DFT results

| Compound | Space group | Case | Theory | Calculated E$_{g}$ [eV] | lab value |
|---|---|---|---|---|---|
| rhombohedral ordered Mg$_{0.5}$Zn$_{0.5}$HfO$_{3}$ | R3 | - | HSE06@PBE | 6.33 | - |
| fluorite-type AuGa$_{2}$ | - | - | r2SCAN+D3(BJ) | 0.00 | band gap = 0 eV (CaF2 type, a metal, no gap) |
| rhombohedral ordered Ge$_{1.5}$Si$_{1.5}$N$_{4}$ | R3 | with the lattice vectors of Hf$_{3}$Si$_{3}$N$_{8}$ | GGA-PBE | 0.54 | - |
| tetragonal ordered Mg$_{0.5}$Zn$_{0.5}$SiAs$_{2}$ | I$\bar{4}$ | - | HSE06@PBE | 1.80 | - |
| zincblende aluminum arsenide | F$\bar{4}$3m | - | SCAN | 1.75 | band gap = 2.16 eV (cubic, indirect) |
| trigonal Ca$_{3}$SiSe | P3m1 | - | r²SCAN | 1.09 | - |
| hexagonal Ru$_{6}$Ge$_{2}$Si | P$\bar{6}$ | -1% biaxial strain parallel to (0001) | GGA-PBEsol | 0.00 | - |
| hexagonal ScGaO$_{3}$ | P6$_{3}$/mmc | +2.4% biaxial strain parallel to (11$\bar{2}$0) | HSE06 | 4.48 | - |